DFT results

We ran r²SCAN on substitutional titanium on the copper site in Cu3AsS4 [P-43m] (1 in every 12 substituted) and found that its unit-cell parameter a is 5.316 Å, its mean distance between the dopant and its 4 nearest neighbours is 2.269 Å and its change in average atomic volume is 3.231 %.

We ran PBEsol+DMFT on the (11-20) HfPd2P2 surface [P-3m1] (film thickness 3.9 Å) and found that its largest persistent d-electron local moment in the paramagnet is 0.026 μ_B, its largest instantaneous d-shell magnetic moment is 0.770 μ_B and its quasiparticle mass enhancement is 1.026.

When InGaAl2B2Sb6 [P1] is calculated with SevenNet-0 (machine-learned potential), the heat of formation is 0.17 eV per atom.

We ran r²SCAN+D3(BJ)-ATM on a neutral vacancy on the oxygen sublattice (next to 1 Mg, 2 Sn and 1 Zn) in MgZn3Sn2O8 [C2/m] (28-atom host supercell, chemical potentials taken from the elemental phases) and found that its formation energy is 4.91 eV.